DFT results

Compound, Symmetry, Case, Functional, Remark, Result
ZrSiO4, I41/amd, "phosphorus-for-silicon substitution (PSi), charge 0, spin 1/2, about Cs symmetry, nucleus: Si with 4 O at 1.61 to 1.63 Å, 3.67 Å from the atom with the most spin, mean of 2 alike", PBEsol on HSE06 geometries, this charge is never the stable one; not a gapped ground state in this method, net spin on the atom (in its Voronoi cell) 0.004 electrons
Si, -, "selenium–platinum complex (SeSi–PtSi), charge 0, spin 1, about C3v symmetry, nucleus: Si with 4 Si at 2.35 to 2.36 Å, 6.0 Å from the atom with the most spin, mean of 3 alike", DD-PBE0 on HSE06 geometries, the ground state is unsure; sensitive to the k-mesh, net spin on the atom (in its Voronoi cell) 0.013 electrons
baddeleyite (ZrO2), -, "technetium-for-zirconium substitution (TcZr), charge 0, spin 3/2, about C1 symmetry, nucleus: Zr with 7 O at 2.05 to 2.26 Å, 3.19 Å from the atom with the most spin", HSE06, -, net spin on the atom (in its Voronoi cell) 0.003 electrons; net s spin on the atom (in its PAW sphere) 0.003 electrons; net p spin on the atom (in its PAW sphere) 0.001 electrons; net d spin on the atom (in its PAW sphere) 0.001 electrons
baddeleyite-type HfO2, -, "sulfur–niobium complex (SO–NbHf), charge -1, spin 1, on the O site with 3 Hf at a mean 2.08 Å, about C1 symmetry, nucleus: Hf with 7 O at 2.05 to 2.26 Å, 3.31 Å from the atom with the most spin", PBEsol on HSE06 geometries, -, net spin on the atom (in its Voronoi cell) 0.018 electrons
ZnO, -, "iridium-for-zinc substitution (IrZn), charge 0, spin 3/2, about C3v symmetry, nucleus: Ir with 4 O at 2.13 to 2.15 Å, part of the defect and with the most spin", DD-PBE0 on HSE06 geometries, -, net spin on the atom (in its Voronoi cell) 2.277 electrons
GaAs, -, "iridium-for-gallium substitution (IrGa), charge +1, spin 1/2, about C3v symmetry, nucleus: Ga with 4 As at 2.45 to 2.46 Å, 7.02 Å from the atom with the most spin, mean of 3 alike", r2SCAN on HSE06 geometries, sensitive to the k-mesh, net spin on the atom (in its Voronoi cell) 0.004 electrons
beta-Si3N4, -, "titanium–boron complex (TiSi–BSi), charge 0, spin 1/2, about Cs symmetry, nucleus: Ti with 4 N at 1.86 to 1.96 Å, part of the defect, 1.96 Å from the atom with the most spin", DD-PBE0 on HSE06 geometries, -, net spin on the atom (in its Voronoi cell) -0.014 electrons
Ge, -, "vacancy–antimony complex (VGe–SbGe), at the measured lattice, charge -1, spin 1, about C3v symmetry, nucleus: Ge with 4 Ge at 2.45 to 2.48 Å, 4.26 Å from the atom with the most spin, mean of 6 alike", r2SCAN on HSE06 geometries, the ground state is unsure; probably depends on the cell's size, net spin on the atom (in its Voronoi cell) 0.035 electrons
HfZrO4, Pc, "silicon–magnesium complex (SiHf–MgHf), polar orthorhombic phase, Hf and Zr in alternate (001) planes, charge -1, spin 1/2, about C1 symmetry, nucleus: Hf with 7 O at 2.04 to 2.20 Å, 2.04 Å from the atom with the most spin", DD-PBE0 on HSE06 geometries, this charge is never the stable one, net spin on the atom (in its Voronoi cell) -0.016 electrons
4H-SiC, -, "magnesium–arsenic complex (MgSi–AsSi), 4H polytype, charge 0, spin 1/2, on the quasi-cubic site of Si and the quasi-cubic site of Si, about C1 symmetry, nucleus: C with 4 Si at 1.88 to 1.90 Å, 2.87 Å from the atom with the most spin, the higher in isotropic coupling's size of 2 such", r2SCAN on HSE06 geometries, -, net spin on the atom (in its Voronoi cell) 0.060 electrons
hexagonal La2O3, -, "oxygen–silicon complex (O_i–Si_La), charge +2, spin 1/2, about Cs symmetry, nucleus: La with 8 O at 2.31 to 3.20 Å, 2.59 Å from the atom with the most spin, mean of 2 alike", r2SCAN on HSE06 geometries, -, net spin on the atom (in its Voronoi cell) -0.001 electrons
zincblende SiGe, F-43m, "mercury-for-silicon substitution (HgSi), an ordered alloy, charge +1, spin 3/2, about Td symmetry, nucleus: Hg with 4 Ge at 2.59 to 2.60 Å, part of the defect and with the most spin", r2SCAN on HSE06 geometries, the ground state is unsure; probably depends on the cell's size; sensitive to the k-mesh, net spin on the atom (in its Voronoi cell) 0.289 electrons
GaP, -, "gallium-on-phosphorus antisite defect (GaP), charge -1, spin 1/2, about Cs symmetry, nucleus: Ga with 4 P at 2.36 Å, 6.01 Å from the atom with the most spin, mean of 2 alike", DD-PBE0 on HSE06 geometries, -, net spin on the atom (in its Voronoi cell) 0.017 electrons
zircon-type HfSiO4, -, "titanium–phosphorus complex (TiHf–PSi), charge 0, spin 1/2, about C2v symmetry, nucleus: Hf with 8 O at 2.11 to 2.27 Å, 3.71 Å from the atom with the most spin, mean of 2 alike", PBEsol on HSE06 geometries, -, net spin on the atom (in its Voronoi cell) 0.006 electrons
InP, -, "indium-on-phosphorus antisite defect (InP), charge +1, spin 3/2, about Td symmetry, nucleus: In with 3 P at 2.54 Å and 1 In at 2.84 Å, 2.84 Å from the atom with the most spin, mean of 4 alike", HSE06, -, net spin on the atom (in its Voronoi cell) 0.220 electrons; net s spin on the atom (in its PAW sphere) 0.019 electrons; net p spin on the atom (in its PAW sphere) 0.170 electrons; net d spin on the atom (in its PAW sphere) 0.027 electrons
bixbyite In2O3, Ia-3, "vacancy–molybdenum complex (VIn–MoIn), charge +1, spin 1/2, on the In site with 6 O at a mean 2.18 Å and the In site with 6 O at a mean 2.19 Å, about C1 symmetry, nucleus: In with 6 O at 2.11 to 2.27 Å, 2.22 Å from the atom with the most spin", PBEsol on HSE06 geometries, this charge is never the stable one, net spin on the atom (in its Voronoi cell) -0.006 electrons
beta-Ga2O3, -, "titanium–calcium complex (TiGa–CaGa), charge +1, spin 1/2, on the Ga site with 6 O at a mean 2.00 Å and the Ga site with 6 O at a mean 2.00 Å, about C1 symmetry, nucleus: Ti with 6 O at 1.81 to 2.11 Å, part of the defect, 5.12 Å from the atom with the most spin", DD-PBE0 on HSE06 geometries, -, net spin on the atom (in its Voronoi cell) 0.000 electrons
zincblende BN, -, "vacancy–silicon complex (VN–SiB), charge +1, spin 1/2, about Cs symmetry, nucleus: Si with 3 N at 1.76 to 1.81 Å, part of the defect, 2.27 Å from the atom with the most spin", HSE06, -, net spin on the atom (in its Voronoi cell) 0.164 electrons; net s spin on the atom (in its PAW sphere) -0.006 electrons; net p spin on the atom (in its PAW sphere) 0.050 electrons; net d spin on the atom (in its PAW sphere) 0.046 electrons
anatase TiO2, I41/amd, "Mn on Ti's site, charge 0, spin 3/2, about D2d symmetry, nucleus: Ti with 6 O at 1.91 to 1.99 Å, 3.02 Å from the atom with the most spin, mean of 4 alike", PBEsol on HSE06 geometries, -, net spin on the atom (in its Voronoi cell) 0.014 electrons
wurtzite AlN, P63mc, "Zr on Al's site next to a vacancy of N, charge 0, spin 1, about Cs symmetry, nucleus: Al with 4 N at 1.88 to 1.90 Å, 3.31 Å from the atom with the most spin, mean of 2 alike", HSE06, -, net spin on the atom (in its Voronoi cell) 0.003 electrons; net s spin on the atom (in its PAW sphere) 0.001 electrons; net p spin on the atom (in its PAW sphere) 0.001 electrons
alpha-Al2O3, R-3c, "hafnium–germanium complex (HfAl–GeAl), charge +1, spin 1/2, about C3 symmetry, nucleus: Al with 6 O at 1.83 to 2.05 Å, 2.92 Å from the atom with the most spin, mean of 3 alike", PBEsol on HSE06 geometries, this charge is never the stable one, net spin on the atom (in its Voronoi cell) -0.001 electrons
InGaZnO4, P2/m, "cobalt-for-gallium substitution (CoGa), Ga and Zn ordered in rows, charge -1, spin 3/2, about Cs symmetry, nucleus: Zn with 4 O at 1.94 to 2.01 Å, 3.31 Å from the atom with the most spin, mean of 2 alike", DD-PBE0 on HSE06 geometries, -, net spin on the atom (in its Voronoi cell) 0.003 electrons
cassiterite (SnO2), -, "niobium–indium complex (NbSn–InSn), charge +1, spin 1/2, about Cs symmetry, nucleus: Sn with 6 O at 1.99 to 2.16 Å, 2.16 Å from the atom with the most spin", r2SCAN on HSE06 geometries, -, net spin on the atom (in its Voronoi cell) -0.007 electrons